{"compound": "vanadium disulfide", "system": "2D form", "method": "r2SCAN", "net magnetic moment [μB per atom]": 0.33}